Computed values

formula & system & method & remark & result \\
\hline
clean β-Si$_3$N$_4$(0001) & reaction HfCl4 → HfCl3* + Cl* (dissociative adsorption), 1.50 nm² supercell & ωB97M-V//r²SCAN+rVV10 & r2SCAN+rVV10 missed its lab check on barriers; a higher saddle may lie on the way; other bonds change too; the saddle covers only a later part of the step; the saddle covers only part of the step & reverse activation energy 2.26 eV \\
Ge(111) with a full layer of H, one on each top Ge atom & etch step (*Ge)SiHCl2 + H(g) → *Ge• + SiH2Cl2(g) (H• breaking the last Si-Ge back bond, from the Si side), 1.25 nm² supercell & rev-vdW-DF2//r²SCAN+rVV10 & r2SCAN+rVV10 missed its lab check on barriers; any barrier to the etchant's arrival is left out; its electronic state is in doubt; semilocal DFT tends to lower or remove radicals' barriers; the saddle covers only a later part of the step; the saddle covers only part of the step & E$_a$,rev (from the adsorbed products) 0.59 eV \\